Calculated properties

| Formula | Space group | System | Theory | Remark | Net spin moment of the cell [μB] | Largest spin moment on one atom [μB] |
|---|---|---|---|---|---|---|
| calcium magnesium sulfide (Ca2MgS3) | No. 164 | Li-for-Mg substitution (LiMg), 1 in 4 | r²SCAN | doubtful: the moment doesn't fit the electron count, so bands are partly filled on this k-mesh | 0.666 | 0.066 |